DFT-HSE06 predicts that Rh on the Sn site in tetragonal rutile SnO2 (charge 0, spin 1/2, about D2h symmetry, nucleus: Sn with 6 O at 2.06 to 2.07 Å, 3.7 Å from the atom with the most spin, mean of 4 alike) (remark: the isotropic part lacks core polarization) has a principal ¹¹⁹Sn hyperfine coupling constant of smallest magnitude of 4.86 MHz, an intermediate-magnitude principal component of the tin-119 hyperfine interaction of 5.31 MHz and a largest-magnitude principal value of the ¹¹⁹Sn hyperfine tensor of 6.19 MHz.